Calculated properties

r²SCAN predicts that a Ga atom (neighbours O at 1.78, 1.86, 1.88 and 1.93 Å; nearest metal Zn at 2.75 Å) in low-density non-crystalline InGaZnO4 (mass density 5.24 g/cm³) (quenched, defect-free, sample ID 8) (remark: not checked against measurements; a learned potential made the glass) has a Ga 1s binding energy shift in the initial-state approximation, relative to the Ga mean in the pristine film of -0.09 eV.